Calculated properties

MoPd4Pt5 [P4/mmm] by r2SCAN meta-GGA => states at the Fermi level per eV per atom of its element (Mo 4d) 1.07, states at the Fermi level per eV per atom of its element (Pd 4d) 1.33, states at the Fermi level per eV per atom of its element (Pt 5d) 1.25
hematite (Fe2O3) by GW (G0W0@r²SCAN) => calculated least direct gap 2.35 eV, calculated band gap with spin-orbit coupling 2.34 eV, quasiparticle weight at valence top 0.71, quasiparticle weight at conduction bottom 0.62; vs measured: smallest direct gap 2.58 eV (corundum, photoelectrochemical spectral response), band gap 2.2 eV (α, pure)
Cs2 P2 Si1 [Ibam] by r2SCAN meta-GGA => r2SCAN gap without the coupling 1.62 eV
C2 Sc2 Ta1 [C2/c] by r2SCAN meta-GGA => elastic constant (C11) 346 GPa, elastic constant (C12) 66.3 GPa, elastic constant (C13) 80.6 GPa, elastic constant (C22) 252 GPa, elastic constant (C23) 59.5 GPa, elastic constant (C33) 350 GPa
Ba1 In4 Rh2 Sr1 [Amm2] by r2SCAN meta-GGA => states at the Fermi level per eV per atom of its element (Ba 5d) 0.33, states at the Fermi level per eV per atom of its element (Sr 4d) 0.28, states at the Fermi level per eV per atom of its element (Rh 4d) 0.45, states at the Fermi level per eV per atom of its element (In 5s) 0.046, states at the Fermi level per eV per atom of its element (In 5p) 0.42
BaAu2SnSe4 [I222] by r²SCAN+rVV10 shifted to the HSE06 gap => refractive index at long wavelengths 2.76, electronic permittivity 7.63, refractive index at 589 nm 3.25, birefringence at long wavelengths 0.280, birefringence at 589 nm 0.459, onset of direct absorption at 1 per μm 2.09 eV
Co1 Fe2 N1 Pd1 [P4/mmm] by r2SCAN meta-GGA => mean Bader charge (Fe) 0.85 e, mean Bader charge (Co) 0.52 e, mean Bader charge (Pd) -0.72 e, mean Bader charge (N) -1.50 e
C7H5BF2O3 [P2_1/c] by r²SCAN+rVV10 => mean electron effective mass 5.90 m_e
In3 Ni1 [Cmcm] by r2SCAN meta-GGA => permittivity at 633 nm (ε1) -13, permittivity at 633 nm (ε2) 31
Ca5 O6 Zn1 [C2/m] by r2SCAN meta-GGA => hole mass (at 24° from a) 3.3 m_e, hole mass (at 24° from the normal to the ab plane) 4.5 m_e, hole mass (along b) 6.1 m_e
SrFeIrP2 [I-4m2] by r2SCAN meta-GGA => log moment slope with log volume 1.69, hydrostatic bulk modulus 77.8 GPa
Sc12Co6Te [Im-3] by r2SCAN meta-GGA => log moment slope with log volume 4.33, hydrostatic bulk modulus 77.7 GPa